Within r2SCAN+rVV10, a surface Hf atom (bonded to 6 O, and to N of the adsorbate; 1.4 Å below the adsorbate-free surface's top heavy atom) beside intact adsorbed Zr(NMe2)4 on OH-terminated amorphous HfO<sub>2</sub> (6.7 OH nm⁻²) (coverage 0.84 per nm²) (remark: one small patch, and a learned potential made the glass; at best metastable, as a reacted form is lower; a bond of the surface opens) is found to have a shortest bond length Hf-O of 2.05 Å, a longest bond length Hf-O of 2.29 Å and a bond length Hf-N (to the adsorbate) of 2.32 Å.